Within r²SCAN+rVV10, an antiparallel HfSe2 homobilayer with an interlayer registry midway between AbC AcB and AbC BaC (2 GPa pressure applied perpendicular to the layers, first letter is the lowest site, anion sites in capitals) (remark: not checked against measurements) is found to have an energy (enthalpy) relative to AbC AcB stacking of 25.24 meV per unit cell and an interlayer spacing between the facing atomic planes of 3.038 Å.
Within r²SCAN+rVV10, a 180°-twisted PtSe2 bilayer with AbC CbA stacking (8 GPa pressure applied perpendicular to the layers, first letter is the lowest site, anion sites in capitals) (remark: not checked against measurements) is found to have an energy (enthalpy) relative to AbC AcB stacking of 578.32 meV per unit cell and an interlayer spacing between the facing atomic planes of 3.174 Å.